DFT results

Crystal & Theory & Remark & Formation energy (against Ru(s), CH4(g) and H2(g)) [eV] \\
\hline
Ru(CH$_3$CH) on Ru(0001) & optB88-vdW//rev-vdW-DF2 & the same calculation in rev-vdW-DF2 missed its lab check & 2.38 \\